B1 ZrC was studied in DFT-PBE, where its density equals 6.57 g/cm³, its energy above competing phases equals -49 meV/atom, its cohesive energy equals 7.89 eV/atom and its states at Fermi level equals 0.15 per eV per atom. In experiments on it, the density is 6.73 g/cm³ (cubic, 293 K) and the cohesive energy is 1530 kJ/mol (B1). Within DFT (r2SCAN), trigonal Zr2HgBi2N [#164] is found to have a density of 9.60 g/cm³, an energy above competing phases of 59 meV/atom, a cohesive energy of 4.30 eV/atom and a states at Fermi level of 0.43 per eV per atom. La2CoGaO6 [R-3] was studied in r2SCAN+U, where its density equals 7.34 g/cm³ and its energy above competing phases equals -3 meV/atom. monoclinic CsSiN2H [#15] was studied in r2SCAN+rVV10, where its density equals 4.16 g/cm³, its energy above competing phases equals -17 meV/atom and its cohesive energy equals 4.34 eV/atom. tetragonal Sr2HfGeO6 [#87] was studied in DFT (r2SCAN), where its density equals 7.05 g/cm³, its energy above competing phases equals 7 meV/atom and its cohesive energy equals 6.17 eV/atom. PbScF7 [Imma] was studied in DFT (r2SCAN), where its density equals 4.05 g/cm³, its energy above competing phases equals 36 meV/atom and its cohesive energy equals 4.44 eV/atom. Within DFT-PBE, PtBe2 [Fd-3m] is found to have a density of 11.47 g/cm³, an energy above competing phases of 140 meV/atom, a cohesive energy of 4.79 eV/atom and a states at Fermi level of 0.49 per eV per atom. tetragonal Cu2HgS2 [#115] was studied in DFT (r2SCAN), where its density equals 6.81 g/cm³, its energy above competing phases equals 104 meV/atom, its cohesive energy equals 2.97 eV/atom and its states at Fermi level equals 0.13 per eV per atom.